formula  symmetry  system  theory  remark  result
Y3Sc2GaSe6  Cm, #8  -  DFT (r2SCAN)  -  V/N 23.1 Å^3/atom
SbTeSe (100) surface  C2/m, #12  slab thickness = 12.5 Å  mTASK  -  electron work function 5.29 eV
Tl2PtCl5Br  I4mm, #107  -  DFT (LDA)  -  average electron effective mass 0.64 m₀
BSi2P  I-42d, #122  -  mBEEF  -  directional harmonic mean hole mass ⟨1/mh*⟩⁻¹ 0.299 m₀
Ba3Mg4Zn4  I-42m, #121  La atom occupying a Ba lattice site, 1 out of 9  DFT (r2SCAN)  -  DOS within ~0.4 eV of EF 0.770 states/eV per atom
SiSn  C2, #5  -  hybrid DFT (HSE06)  -  closest contact distance among atoms other than hydrogen 2.388 Å
Rh5Cu (010) surface  C2/m, #12  slab thickness = 3.8 Å  DFT (r2SCAN)  -  mean nearest-neighbour (NN) spacing 2.555 Å; slab thickness d between the centres of the outermost atoms 1.945 Å; smallest interatomic separation 2.543 Å
CaZnGe (11-20) surface  P6_3/mmc, #194  slab thickness = 8.5 Å  hybrid DFT (HSE06)  -  calculated smallest valence-to-conduction band gap at the same k-point 0.593 eV
HCoO2  R-3m  (10-10) surface, 6.6 Å film  DFT (LDA)  doubtful: it includes the strain energy of another functional's geometry  surface formation energy 2.64 J m-2
Ag3In4Sn  P3m1, #156  Sb atom occupying a Sn lattice site, 1 out of 4  mBEEF  doubtful: the cells may differ in a second way, such as a distortion that only some of them made, so their differences needn't come from the stated change  DOS within ~0.4 eV of EF 0.366 states/eV per atom
Sc2In4Te5S3  Pm, #6  -  PET-OMAD-S (machine-learned potential)  doubtful: it includes the strain energy of another functional's geometry  energy relative to the composition-weighted average of ScIn2Te4 and ScIn2S4 in their R-3m forms 17.28 meV per atom
chalcopyrite ZnGeAs2  -  Ta atom occupying a Zn lattice site, 1 out of 8  hybrid DFT (HSE06)  doubtful: the k-mesh, or the interpolation on it, may be too coarse  M_tot per cell 1 μB; largest atomic spin magnetic moment 0.586 μB
CoPt4Ni4 (100) surface  I4/mmm, #139  slab thickness = 4.0 Å  HISS  -  calculated VBM–CBM gap 0.00 eV
Pd7SiAl8  Fd-3m, #227  distant dopant pair  hybrid DFT (HSE06)  -  DOS within ~0.4 eV of EF 0.216 states/eV per atom
BaAg2Sb2  Cmme, #67  La atom occupying a Ba lattice site, 1 out of 6  hybrid DFT (HSE06)  -  ΔE_sub -0.04 eV
Y3N2  R-3m  (11-20) surface, 6.9 Å film  hybrid DFT (HSE06)  -  electron work function 2.93 eV